Q: What does RPBE//rev-vdW-DF2 give for the surface reaction CCHCCH₂O* + O* ⟶ CCHCCHO* + OH* on the Ru(101̄1) slab (remark: not checked against measurements)?
A: The reaction energy at infinite separation of the adsorbed species is 0.15 eV.

Q: What does rev-vdW-DF2 on r²SCAN+rVV10 geometries give for the reaction Si-N + HF → Si-F + H-N of one molecule with one Si-N bond in amorphous hydrogenated silicon-rich nitride (SiN:H) with 13 atomic percent hydrogen (simulation cell Si₅₂N₅₆H₁₆) (at one 1.79 Å bond picked for a low product, with the attacked Si bonded to 3 N and 1 Si, and the leaving N to 3 Si at angles of 111° and 128° to the bond) (remark: the same calculation in r2SCAN+rVV10 missed its lab check on reaction energies; the glass is a bond-switching model)?
A: The overall reaction energy from the free gas molecule and guest-free glass to the product (negative if downhill) is -1.53 eV.

Q: What does rev-vdW-DF2//r²SCAN+rVV10 give for the etch step *W + *O → WO(g) (the W is an adatom, and takes O from the terrace) on W(110) with a terrace O density of 0.9 per nm² (1.13 nm² cell) (remark: not checked against measurements; its electronic state is in doubt)?
A: The overall reaction energy to the desorbed products is 6.89 eV, the E_des(product) is 6.12 eV and the E_des of the product from its lowest-energy adsorbed state found is 6.39 eV.

Task: estimate the optB88-vdW//rev-vdW-DF2 result for the reaction Ru(chd)(CO)3* → Ru(chd)(CO)2* + CO* on Al-terminated RuAl(100) (chd: 1,3-cyclohexadiene) (remark: this method puts whole depositions too far uphill; an adsorbed state has a lower form, perhaps behind a barrier).
Answer: reaction energy at infinite separation of the adsorbed species -1.25 eV

Q: What does rev-vdW-DF2//r²SCAN+rVV10 give for the reaction NH2* + BuSH → SBu* + NH3 (BuSH = butanethiol) on amorphous Si₃N₄ with 4.3 NH₂ and 4.3 NH per 100 Å² of surface (1.16 nm² cell) (remark: not checked against measurements; its edge-sharing tetrahedra may be unusually reactive; one patch of a glass that a learned potential made; the slab has a lower form)?
A: The reaction energy from the separated reactants to the adsorbed products is -0.73 eV, the ΔEr for non-interacting reactants going to non-interacting products is -0.22 eV, the ΔE_rxn (separated reactants → separated products, surface annealed) is -0.33 eV and the energy of desorption of the volatile product is 0.51 eV.

Task: estimate the rev-vdW-DF2//r²SCAN+rVV10 result for the reaction [C4H12NSi]* + Mo(cht)(CO)3 → [C4H12NSi]Mo(cht)(CO)2* + CO (Mo(cht)(CO)3 = tricarbonyl(cycloheptatriene)molybdenum) at a full inhibitor layer of bis(dimethylamino)dimethylsilane (bound by SiMe2(NMe2)2 + H* → SiC4H12N* + C2H7N; 2.1 per nm²), less one molecule per cell, on amorphous SiO₂ surface with an OH density of 4.1 nm⁻² (1.45 nm² cell) (remark: not checked against measurements; one patch of a glass that a learned potential made; the reference layer relaxed to a lower form; the slab has a lower form).
Answer: reaction energy from the separated reactants to the adsorbed products 0.80 eV and ΔEr for non-interacting reactants going to non-interacting products 0.98 eV

Q: What does rev-vdW-DF2 give for AlH₃Br_ad → AlH₂Br_ad + H_ad on Al-terminated γ-TiAl (110) (remark: this method puts whole depositions too far uphill; a bond is so stretched that an adsorbate may be little more than its pieces)?
A: The reaction energy at infinite separation of the adsorbed species is -0.30 eV.

Q: What does RPBE//rev-vdW-DF2 give for the elementary step PF₃* → PF₂* + F* on Si-terminated MoSi₂(101̄1) (hexagonal phase) (remark: not checked against measurements; the surface itself rearranges)?
A: The reaction energy at infinite separation of the adsorbed species is -0.75 eV.